Simulation summary

Within DFT-PBEsol, Au1 F3 Mg1 (Pm-3m) is found to have a density of 7.628 g/cm³, a mean distance to the nearest neighbour of 2.126 Å, a lattice constant a of 3.927 Å and a mean distance from the Au site to its 12 nearest neighbours of 2.777 Å.
Within DFT-PBEsol, Li1 Nb1 Se3 (R-3c) is found to have a density of 5.087 g/cm³, a mean distance to the nearest neighbour of 2.527 Å, a lattice constant a of 6.750 Å, a lattice constant c of 16.71 Å and a mean distance from the Se site to its 3 nearest neighbours of 2.536 Å.
Within MACE-MPA-0 (machine-learned potential), Bi1 Ge1 Sb1 Te4 (R3m) is found to have a lowest optical phonon at the zone centre (negative if imaginary) of 16.72 cm⁻¹.
An ultrathin sheet of S1 Se1 Zr1 (at the lattice parameters of SnSSe) was studied in PBEsol+SOC, where its ionization energy equals 5.81 eV.